{"compound": "aqueous [Cu(NH2OH)3]⁺", "system": "trigonal planar, singlet, ligand bound by 3 amine N, protonated at O on N ×3; ligand, in any protonation state: hydroxylamine", "method": "ωB97M-V/SMD//B3LYP-D4 with no outer waters", "Cu charge in Knizia's intrinsic atomic orbital scheme [e]": 0.74, "mean IAO group charge of a coordinated NH₂OH unit [e]": 0.09, "intrinsic atomic orbital (IAO) charge of the most positive hydrogen [e]": 0.424}